{"compound": "the gas-phase reaction Hf(CH3O)(MeCp)2(CH3) + Si(NH2)4 → Hf(NHSi(NH2)3)(CH3O)(MeCp)2 + CH4", "system": "second reactant: a molecular model of an amino group; surface modeled: silicon nitride", "method": "PW6B95-D3(BJ)//ωB97X-D3(BJ)", "remark": "not checked against measurements", "reaction enthalpy at 298 K [kJ/mol]": -106.0}
{"compound": "5-layer stack of H-MoTe2 in AbA BcB AbA BcB AbA stacking", "system": "atomic planes listed from the bottom, A/B/C for anions and a/b/c for cations", "method": "DFT-LDA", "remark": "not checked against measurements", "spacing between the facing atomic planes of layers 1 and 2 (from the bottom) [Å]": 3.331, "spacing between the facing atomic planes of layers 2 and 3 (from the bottom) [Å]": 3.343, "spacing between the facing atomic planes of layers 3 and 4 (from the bottom) [Å]": 3.343, "spacing between the facing atomic planes of layers 4 and 5 (from the bottom) [Å]": 3.331}
{"compound": "Al1 Lu1 Si1", "space_group": "Cmcm", "system": "r2SCAN cell and atomic positions, with b > c > a", "method": "LAK + Boltzmann transport with a constant mean free path", "remark": "the same calculation in r2SCAN missed its lab check; the mean Hall coefficient's sign depends on the scattering that is assumed; so anisotropic that a polycrystal's value can lie far from the mean", "ordinary weak-field Hall coefficient at 295 K (negative if electron-like) (field along a) [×10⁻¹⁰ m³/C]": 0.238, "ordinary weak-field Hall coefficient at 295 K (negative if electron-like) (field along b) [×10⁻¹⁰ m³/C]": -0.605, "ordinary weak-field Hall coefficient at 295 K (negative if electron-like) (field along c) [×10⁻¹⁰ m³/C]": 5.24, "ordinary weak-field Hall coefficient at 295 K (negative if electron-like) (averaged over directions) [×10⁻¹⁰ m³/C]": 1.62}
{"compound": "m-HfO2", "system": "P_O, O site in a shell of 4 Hf, mean radius 2.20 Å, charge states +4 and +3 with net moments of 1 μB and 0 μB respectively", "method": "HISS", "remark": "it has rearranged away from the named sites; one charge is never the lowest (negative U); an unsure charge correction; such values missed their lab check", "vertical emission energy if radiative (electron capture at charge +4) [eV]": 3.30, "vertical photoionization energy (electron release from charge +3) [eV]": 5.37}
{"compound": "gas-phase dissociative electron attachment e⁻ + Hguan → CH3CHNC(N(CH3)2)NHCH(CH3)2⁻ + CH3", "system": "parent molecule: N,N'-diisopropyl-N'',N''-dimethylguanidine", "method": "PBE0-D3(BJ)//ωB97X-D3(BJ)", "remark": "not checked against measurements", "thermochemical threshold energy at 0 K [eV]": 3.14}
{"compound": "amorphous In-Ga-Zn oxide (In:Ga:Zn = 2:1:2)", "system": "O atom (bonded to 2 In and 2 Zn; 3.61 Å from the defect) at an O vacancy (charge 0; the missing O was bonded to 3 In; nearest metals In at 1.8 Å, In at 1.9 Å, In at 2.5 Å, In at 3.2 Å and Zn at 3.5 Å)", "method": "HSE06 on r2SCAN geometries", "remark": "such values missed their lab check; a learned potential made the glass", "quadrupole coupling C_Q of ¹⁷O [MHz]": 2.96}
{"compound": "adsorbed AlCl3 on amorphous Al2O3 at an OH coverage of 7.2 groups per nm²", "system": "molecular adsorption, coverage 0.90 nm⁻²", "method": "rev-vdW-DF2//r2SCAN+rVV10", "remark": "not checked against measurements; one small patch, and a learned potential made the glass; counts from the monomer, though the vapour can be largely dimers; the surface is metastable, as it has a lower form; a bond of the surface opens", "adsorption energy (negative if bound) [eV]": -2.41}
{"compound": "gaseous Ni(EtCp)H", "system": "name: (ethylcyclopentadienyl)hydridonickel", "method": "ωB97M-V//ωB97X-D3(BJ)", "change in the anion's energy on relaxing from the neutral's geometry [eV]": -0.15}